{"compound": "Mn3FePd2Ni6", "space_group": "Pmm2", "method": "HSE06", "density of states within about 0.4 eV of the Fermi energy [states/eV per atom]": 0.276, "spin polarisation of the electronic states near the Fermi level [%]": -30.88, "maximum site-projected spin moment [μB]": 4.043}
{"compound": "LaFeSn2 intermetallic", "space_group": "#63", "method": "PBEsol+DMFT", "max. long-lived d moment (PM state) [μB]": 1.727, "highest instantaneous on-site magnetic moment of the d electrons [μB]": 2.217, "effective mass enhancement": 3.192}
{"compound": "BaMgAg2Au3", "space_group": "C2", "method": "MACE-MPA-0 (machine-learned potential)", "average volume per atom [Å³ per atom]": 22.0}
{"compound": "titanium manganese telluride TiMnTe4", "space_group": "#12", "method": "r2SCAN+rVV10", "d_min(Mn–first shell) [Å]": 2.725, "distance from manganese to the furthest atom in its first coordination sphere [Å]": 2.747}
{"compound": "In8Al2P8BiSb", "space_group": "Pm", "system": "-1% biaxial strain in the (010) plane", "method": "HSE12s", "theoretical lowest direct bandgap [eV]": 0.594}
{"compound": "mercury oxide HgO", "space_group": "#216", "method": "r2SCAN+D3(BJ)", "ΔE relative to Pnma [meV per atom]": 166.9}
{"compound": "Al5P2AsSb2", "space_group": "#44", "system": "at 3 GPa", "method": "HSE06", "theoretical bandgap energy [eV]": 1.50}
{"compound": "barium yttrium nitride BaY2N2", "space_group": "#139", "method": "HSE06", "theoretical lowest direct bandgap [eV]": 0.181}
{"compound": "TiSTe", "space_group": "#156", "system": "+3.6% biaxial strain in the (0001) plane, other dimensions held", "method": "r2SCAN+D3(BJ)", "mean nearest-neighbour distance [Å]": 2.560, "d_min(Te–first shell) [Å]": 2.816, "distance from tellurium to the furthest atom in its first coordination sphere [Å]": 2.817}
{"compound": "tungsten molybdenum germanide W4MoGe3", "space_group": "#140", "method": "r2SCAN", "density of states within about 0.4 eV of the Fermi energy [states/eV per atom]": 0.563, "G_VRH [GPa]": 103.3, "isotropic Young's modulus in the Voigt–Reuss–Hill (VRH) scheme [GPa]": 272.8, "elastic stiffness constant C11 [GPa]": 410.6, "elastic stiffness constant C12 [GPa]": 207.3, "elastic stiffness constant C13 [GPa]": 166.8}
{"compound": "Fe5Sn intermetallic", "space_group": "#65", "method": "PBEsol", "density of states within about 0.2 eV of the Fermi energy [states/eV per atom]": 0.989, "spin polarisation of the electronic states near the Fermi level [%]": -34.25, "maximum site-projected spin moment [μB]": 2.452}
{"compound": "C12H16CdN2O8", "space_group": "#12", "method": "HSE06+D3(BJ)", "remark": "doubtful: it includes the strain energy of another functional's geometry", "E_form [eV per atom]": -0.56}
{"compound": "ordered Al0.75Ga0.25O", "space_group": "#5", "system": "+2% biaxial strain in the (001) plane", "method": "vdW-DF", "theoretical lowest direct bandgap [eV]": 2.788}
{"compound": "calcium nickel antimonide CaNi2Sb2", "space_group": "#139", "method": "HSE12s", "theoretical bandgap energy [eV]": 0.00}
{"compound": "C4H8N10O8", "space_group": "#2", "system": "+1.6% biaxial strain in the (010) plane, other dimensions held", "method": "r2SCAN+D3(BJ)", "remark": "doubtful", "direction-averaged hole mass mh (harmonic mean) [m_0]": 8.347}
{"compound": "TiNBr", "space_group": "#166", "system": "on the lattice of ZrNBr", "method": "DSH", "theoretical lowest direct bandgap [eV]": 2.858}